Simulation summary

Compound & Symmetry & Case & Method & Remark & Result \\
\hline
Ru & P6$_{3}$/mmc & suspended (0001)-oriented film, 1.07 nm in thickness,, 5 layers of atoms, upper face decorated with ordered oxygen adatoms (7.9 nm⁻²), J ∥ [1-100], T = 300 K & RPBE on rescaled r2SCAN geometries & not checked against measurements & Sharvin conductance per unit width 18.4 G₀/nm; ballistic Landauer conductance per cross-sectional area G/A 1.33 ×10¹⁵ S/m²; ballistic conductance per unit area normalised by its bulk value 0.960; relative conductivity σ/σ$_{bulk}$ (constant-τ approximation, same τ for both) 0.667; ballistic conductance relative to the clean film along the same crystal direction 0.775 \\
Mo & Im-3m & N-O interstitial pair, separated by 2.86 Å, 1 host atom adjacent to both, 6 Mo around N, 5 Mo around O, 108-site supercell & r2SCAN & not checked against measurements; the interaction reaches far, so further shells and periodic images may matter & binding energy E$_{b}$ (positive values indicate an attractive interaction) 0.456 eV \\
dehydrated surface of amorphous SiO$_{2}$ bearing strained, exposed Si centers and 1.4 free OH groups per square nanometer & - & reaction C4H9S* → C4H8 + SH* at a full inhibitor layer of butanethiol (bound by BuSH → C4H9S* + H*; 0.7 per nm²), supercell area of 1.45 nm² & transition-state theory on rev-vdW-DF2//r2SCAN+rVV10 & r2SCAN+rVV10 missed its lab check on layers' densities and losses; one patch of a glass that a learned potential made; the slab has a lower form & Arrhenius E$_{a}$,fwd at 250 °C 2.19 eV; common logarithm of the forward-reaction rate coefficient in s⁻¹ at 250 °C -6.7; log10 of the reverse rate constant in s⁻¹ at 250 °C -1.8 \\
O vacancy with added N near the interface of orthorhombic Hf0.5Zr0.5O2(100) on amorphous SiO2 & - & within orthorhombic-phase Hf$_{0.5}$Zr$_{0.5}$O$_{2}$ at a distance of 0.7 Å from interface 1 & TASK & one site in one model; a metastable level in HSE06; the same calculation in HSE06 missed its lab check & position of the 0/-1 level above the valence-band top of orthorhombic Hf$_{0.5}$Zr$_{0.5}$O$_{2}$ 2.07 eV \\
a-InGaZnO$_{4}$ (cooling rate 270 K/ps) & - & Ga atom (bonded to 4 O; 2.80 Å from the defect) at interstitial H (charge -1; as a hydroxyl; nearest metals Ga at 2.5 Å, Ga at 2.6 Å, Zn at 2.6 Å, Ga at 2.8 Å and Zn at 2.9 Å) & r2SCAN & not checked against measurements; a learned potential made the glass; it may ionize in a larger cell; metals trap two of the electrons, and in HSE06 such forms are almost never as stable as charge +1; without the cell's charged background, about 0.2 eV higher per unit of positive charge; with the core hole its sign may differ & initial-state Ga 1s core-level shift (CLS) from the mean Ga binding energy in the defect-free film 0.01 eV; Ga 1s BE shift (initial state only, same atom, defective minus pristine) 0.03 eV \\
amorphous HfO$_{2}$ with 6.7 OH/nm² & - & reaction Hf(NMe2)4 → HfC8H24N4(H)* (in which the surface's O-H bond parts, with what it took from the surface in brackets; Hf(NMe2)4 = tetrakis(dimethylamido)hafnium) at a full inhibitor layer of CF3COOH (bound by CF3COOH + OH* → C2O2F3* + H2O; 4.2 per nm²), less one molecule per cell,, supercell area of 1.19 nm² & ωB97M-V//r2SCAN+rVV10 & not checked against measurements; from a constrained structure, not a true saddle; one patch of a glass that a learned potential made & apparent activation energy relative to the separated reactants -0.81 eV; energy barrier with respect to the adsorbed state 0.20 eV; shift of the transition-state energy by the inhibitor, inhibited less uninhibited surface, each at its best site 1.83 eV \\
atomic Cl adsorbed on hydroxylated monoclinic ZrO2(-111), with 2.3 terminal OH, 2.3 bridging OH and 2.3 H2O per nm² & - & areal density of adsorbates: 0.75 nm⁻² & r2SCAN+rVV10 & not checked against measurements & binding energy to the surface (negative if bound) -1.41 eV; adsorption energy relative to ½ Cl$_{2}$ -0.10 eV \\
CH2NH adsorbed on Si-terminated tetragonal MoSi2(112) & - & - & detailed balance with unit sticking on optB88-vdW//rev-vdW-DF2 & the same calculation in rev-vdW-DF2 missed its lab check on binding energies & log10(k$_{des}$/s⁻¹) at 200 °C -0.4; log10(k$_{des}$/s⁻¹) at 300 °C 2.7; log10(k$_{des}$/s⁻¹) at 400 °C 4.8 \\